Calculated properties

Crystal, Symmetry, Functional, Incompressibility [GPa]
Hf2V2C3, C2/m, SevenNet-l3i5 (machine-learned potential), 210
Ta4Pt4AlIn3, P-43m, DFT-HSE06, 182
Pt5Zn, P4/mmm, PET-OMat-S (machine-learned potential), 218
Ba3Ni2O6, I4/mmm, MACE-MPA-0 (machine-learned potential), 86
IrCo5Ni, I4mm, MACE-MPA-0 (machine-learned potential), 216
InGa3Se4, Pm-3m, optB88-vdW, 54
La2Au3GaAl4, P-4m2, DFT-r2SCAN, 98
YNbN2O, Ima2, DFT-r2SCAN, 191
Bi3Sb2Te2, C2/m, PET-MAD-S 1.6 (machine-learned potential), 27
Ca2LaCu, P4mm, PET-MAD-S 1.6 (machine-learned potential), 27
MgPb2SnSe4, C2/m, DFT-PBEsol, 55
Sr2RhAuC, P4/mmm, DFT-HSE06, 66
TaPt8, I4/mmm, EAM (force field), 247
Li6S2Se, I4/mmm, DFT-PBEsol, 40
NiPdAuZn3, I4/mmm, DFT-HSE06, 140
Zr4Zn3Al, P4/mmm, DFT-PBEsol, 112